Simulation summary

PBE run on phenacite-type germanium nitride (0001) surface, 6.2 Å thick finished: electron affinity = 4.9 eV
PBE run on CuAu-ordered GaInSb2 [P-4m2, tetragonal], neutral vacant indium site, 32-site supercell finished: computed HOMO-LUMO gap = 0.000 eV
PBEsol run on α-silicon nitride, neutral vacant silicon site (site 2 of 2), 28-site supercell finished: total spin magnetic moment of the cell = 4.004 μB
PET-OMAD-S (machine-learned potential) run on GaAlN2 [P3m1], (11-20) surface, 6.3 Å film finished: surface energy per unit area = 2.1 J/m2
WC run on hexagonal CuCo (11-20) surface [P-6m2, hexagonal], 3.7 Å thick (remark: doubtful: it includes the strain energy of another functional's geometry) finished: surface energy per unit area = 2.6 J/m2
LDA run on hexagonal iron selenide, arsenic-for-selenium substitution, As doping level: 25% finished: DOS within ~0.4 eV of E_F = 1.200 states/eV per atom, spin polarization ratio near the Fermi energy = -36.73 %, total spin magnetic moment of the cell = 7.266 μB, largest single-site spin moment (m_max) = 2.060 μB
PBE run on orthorhombic NbTaB4 [Immm, orthorhombic] finished: mean bond length at the Nb site for 12-fold coordination = 2.445 Å
r2SCAN run on orthorhombic NbTa2HfO8 (010) surface [Imm2, orthorhombic], 10.5 Å thick finished: DOS within ~0.2 eV of E_F = 0.362 states/eV per atom
PBE run on tetragonal In4CuAg (100) surface [I422, tetragonal], 13.7 Å thick finished: computed E_g = 0.0 eV
r2SCAN run on trigonal GeSi3C3Sn [P3m1, trigonal], neutral vacant silicon site (site 1 of 3), 32-atom supercell, elemental reference states finished: energy of formation = 3.9 eV
HSE06 run on K4NaCl5 [C2/m], (100) surface, 6.4 Å film finished: valence band maximum below the vacuum level = 5.9 eV
PBEsol run on cubic Hg4Te3Se [P-43m, cubic] finished: volumetric mass density = 7.931 g cm⁻³, mean nearest-neighbour (NN) spacing = 2.740 Å, a-axis length = 6.421 Å, mean bond length at the Te site for 4-fold coordination = 2.809 Å, mean bond length at the Se site for 4-fold coordination = 2.698 Å